First-principles data

crystal & space group & method & ρ$_{calc}$ [g/cm³] & energy relative to competing phases [meV atom⁻¹] \\
\hline
Cs$_2$Ta$_3$I$_6$Cl$_3$ & No. 12 & rev-vdW-DF2 & 5.45 & 20 \\